DFT results

When Rh3S8 [R-3] is calculated with GGA-PBEsol, the electronic DOS in a window of about ±0.4 eV centered on the Fermi energy is 0.359 states/eV per atom.